DFT results

At the r²SCAN+rVV10 level, NaSrAlH2F4 (P3) shows a theoretical energy band gap of 4.46 eV. At the HSE06+D3 level, PdCO3 (P21/m) shows a theoretical energy band gap of 1.98 eV. According to r²SCAN+rVV10, K2Y5Bi4Se2 (R-3m) has a theoretical energy band gap of 0.00 eV. At the hybrid DFT (HSE06) level, InVO2F4 (P2/c) shows a theoretical energy band gap of 3.27 eV. At the G0W0 with spin-orbit coupling level, HgBe7Te8 (F-43m) shows a theoretical energy band gap of 2.05 eV. At the r²SCAN+rVV10 level, AlZr3Ge2Te3 (P3m1) shows a theoretical energy band gap of 0.00 eV. According to DFT (r2SCAN), Sr3Sc2N4 (C2/c) has a theoretical energy band gap of 2.34 eV. According to hybrid DFT (HSE06), MgZnAs2 (C2/m) has a theoretical energy band gap of 0.00 eV.